First-principles data

DFT (PBEsol) run on tetragonal ZnPdZr2 (space group P4/mmm, #123), (110) facet, thickness t = 9.5 Å finished: work function Φ = 4.30 eV
PBE+D3(BJ) run on monoclinic InS (space group C2/m, #12), 2D sheet, thickness of 2 layers finished: cleaving energy = 0.55 J m⁻²